DFT results

With PBE0-D3(BJ), we obtain for the gas-phase reaction TiEt4 + HF → TiEt3F + C2H6 (remark: not checked against measurements) an enthalpy of reaction at 298 K of -230.9 kJ mol⁻¹ and a reaction entropy change at 298 K, 1 bar of -7 J/(mol K).

With PBE0-D3(BJ), we obtain for the gas-phase reaction SiH3Cl + HF → SiH3F + HCl an enthalpy of reaction at 298 K of -28.3 kJ mol⁻¹ and a reaction entropy change at 298 K, 1 bar of 1 J/(mol K).